Simulation summary

Compound  Space group  Functional  Remark  ΔE_mix vs. P312 RbGaGeBr6 and P312 RbGaGeCl6 [meV atom⁻¹]
RbGaGeBr2Cl4  C2  r²SCAN  doubtful: the cell and its end members may not have kept one structure  -2.045
RbGaGeBrCl5  P1  LDA  doubtful: the cell and its end members may not have kept one structure  -4.956
RbGaGeBr5Cl  P1  MACE-MPA-0 (machine-learned potential)  doubtful: the cell and its end members may not have kept one structure  -2.102